First-principles data

The (11-20) surface plane of Sc3O [P6322, hexagonal] (8.4 Å film) was studied in DFT-r2SCAN, where its density of states within about 0.2 eV of the Fermi energy equals 1.079 states/eV per atom.

Within r²SCAN+SOC, the (100) surface of ZrNi2Al5 [I4/mmm] (6.0 Å film) is found to have a density of states within about 0.2 eV of the Fermi energy of 0.386 states/eV per atom.

Zr2VTe6 [C2/m, monoclinic] was studied in DFT (LDA), where its density of states within about 0.2 eV of the Fermi energy equals 0.683 states/eV per atom, its spin polarization near the Fermi level equals 66.49 % and its largest local spin magnetic moment μ_spin equals 1.674 Bohr magnetons.

Within DFT-PBEsol, the (111) surface plane of VCr [Fd-3m, cubic] (10.0 Å film) is found to have a density of states within about 0.2 eV of the Fermi energy of 1.078 states/eV per atom.

Within DFT-r2SCAN, the (11-20) surface plane of Mg8ScPt6 [R-3, rhombohedral] (7.7 Å film) is found to have a density of states within about 0.2 eV of the Fermi energy of 0.405 states/eV per atom.

Within r²SCAN+SOC, the (110) surface plane of Pd2Cu [I4/mmm, tetragonal] (9.6 Å film) is found to have a density of states within about 0.2 eV of the Fermi energy of 1.102 states/eV per atom.

Pd2Ge [I4/mmm, tetragonal] was studied in r²SCAN+rVV10, where its density of states within about 0.2 eV of the Fermi energy equals 0.311 states/eV per atom and its ⟨v_F⟩ equals 8.954 10⁵ m/s.

Within optB86b-vdW, a free-standing 2D crystal of NbW2S3Te3 [Cm, monoclinic] (2 layers) is found to have a density of states within about 0.2 eV of the Fermi energy of 0.433 states/eV per atom.

A thin (110)-oriented layer of TiCoNiCu (about 8 Å thick, with Al for the outermost Cu) was studied in DFT-PBEsol, where its density of states within about 0.2 eV of the Fermi energy equals 0.496 states/eV per atom.

The (100) surface plane of CaGa2Sn [Pnma, orthorhombic] (10.7 Å film) was studied in r²SCAN+D3(BJ) (remark: doubtful), where its density of states within about 0.2 eV of the Fermi energy equals 0.307 states/eV per atom.

Within r²SCAN+SOC, the (110) surface of Hf2NbCN2 [I4mm] (11.2 Å film) is found to have a density of states within about 0.2 eV of the Fermi energy of 0.293 states/eV per atom.

The (11-20) surface plane of MoSiC2 [R3m, rhombohedral] (6.2 Å film) was studied in DFT-PBEsol, where its density of states within about 0.2 eV of the Fermi energy equals 0.375 states/eV per atom.

A thin (001)-oriented layer of YAuSi (about 12 Å thick (on the ordered crystal's own axes), with La for the outermost Y) was studied in DFT-HSE06, where its density of states within about 0.2 eV of the Fermi energy equals 0.395 states/eV per atom.

Within LDA (VWN), the (110) surface of Ir8Ni [I4/mmm] (11.4 Å film) is found to have a density of states within about 0.2 eV of the Fermi energy of 1.269 states/eV per atom.

Within DFT-r2SCAN, the (11-20) surface plane of Ti3VCN3 [R3m, rhombohedral] (5.9 Å film) is found to have a density of states within about 0.2 eV of the Fermi energy of 0.556 states/eV per atom.

Within HSE12s, the (100) surface plane of Co2NiCu [I-4m2, tetragonal] (3.5 Å film) is found to have a density of states within about 0.2 eV of the Fermi energy of 0.223 states/eV per atom, a spin polarization near the Fermi level of -12.24 % and a largest local spin magnetic moment μ_spin of 2.365 Bohr magnetons.

Within BEEF-vdW, the (001) surface plane of Mo2Ge3 [C2/m, monoclinic] (8.0 Å film) is found to have a density of states within about 0.2 eV of the Fermi energy of 0.819 states/eV per atom.

The (010) surface plane of Sc5ZrP6 [C2/m, monoclinic] (5.6 Å film) was studied in DFT-r2SCAN, where its density of states within about 0.2 eV of the Fermi energy equals 0.460 states/eV per atom.

Within MS-B86bl, the (100) surface plane of CoPtCu2 [I4/mmm, tetragonal] (3.6 Å film) is found to have a density of states within about 0.2 eV of the Fermi energy of 0.697 states/eV per atom, a spin polarization near the Fermi level of -51.74 % and a largest local spin magnetic moment μ_spin of 2.133 Bohr magnetons.

Within r²SCAN+D3(BJ)-ATM, the (001) surface plane of Ba2CuO4 [I4/mmm, tetragonal] (19.1 Å film) is found to have a density of states within about 0.2 eV of the Fermi energy of 0.495 states/eV per atom.

LaFeIrSi2 [I-4m2, tetragonal] was studied in DFT-HSE06, where its density of states within about 0.2 eV of the Fermi energy equals 0.369 states/eV per atom.

The (110) surface plane of AgCuAu2Sn2 [Cmme, orthorhombic] (10.6 Å film) was studied in BEEF-vdW, where its density of states within about 0.2 eV of the Fermi energy equals 0.374 states/eV per atom.

LaPdCuSn2 [P4/nmm, tetragonal] was studied in DFT-r2SCAN, where its density of states within about 0.2 eV of the Fermi energy equals 0.409 states/eV per atom.

The (10-10) surface of CaCdPb [P-62m] (13.3 Å film) was studied in DFT (LDA), where its density of states within about 0.2 eV of the Fermi energy equals 0.361 states/eV per atom.

Within DFT-PBEsol, the (110) surface plane of Pt3Au [Pmmm, orthorhombic] (6.9 Å film) (remark: doubtful) is found to have a density of states within about 0.2 eV of the Fermi energy of 1.744 states/eV per atom.

A thin (11-20)-oriented layer of Ti2SnN (about 8 Å thick (on the ordered crystal's own axes), with Si for the outermost Sn) was studied in DFT-r2SCAN, where its density of states within about 0.2 eV of the Fermi energy equals 0.548 states/eV per atom, its spin polarization near the Fermi level equals -0.08 % and its largest local spin magnetic moment μ_spin equals 0.289 Bohr magnetons.

Within SCAN+rVV10, the (10-10) surface of WPt3 [P63/mmc] (9.5 Å film) is found to have a density of states within about 0.2 eV of the Fermi energy of 0.702 states/eV per atom.

Within r²SCAN+SOC, the (010) surface plane of Rh2CuAl8 [C2/m, monoclinic] (20.4 Å film) is found to have a density of states within about 0.2 eV of the Fermi energy of 0.320 states/eV per atom.

A (11-20) film of NiAuSnSb (about 10 Å thick (on the ordered crystal's own axes), with In for the outermost Sn) was studied in HSEsol, where its density of states within about 0.2 eV of the Fermi energy equals 0.378 states/eV per atom.

Within MS-PBEl, a thin (101)-oriented layer of RhSn2 (about 11 Å thick, with Ge for the outermost Sn) is found to have a density of states within about 0.2 eV of the Fermi energy of 0.535 states/eV per atom.

The (10-10) surface plane of Au5Cu [P-62m, hexagonal] (12.7 Å film) was studied in HSEsol, where its density of states within about 0.2 eV of the Fermi energy equals 0.220 states/eV per atom.

The (001) surface plane of Cu3Ti-type Cu3Sn (14.3 Å film) was studied in r²SCAN+SOC, where its density of states within about 0.2 eV of the Fermi energy equals 0.347 states/eV per atom.